First-principles data

Within PBE0-D3(BJ), gaseous B2H6 is found to have a permanent electric dipole moment of 0.00 D, an orbital energy of the HOMO of -9.21 eV, a theoretical HOMO-LUMO energy gap of 8.25 eV, a zero-point correction of 165.1 kJ mol⁻¹, a molar entropy under standard conditions of pressure, 298 K of 232 J/(mol K) and a harmonic frequency of the strongest IR band of 1726 cm⁻¹.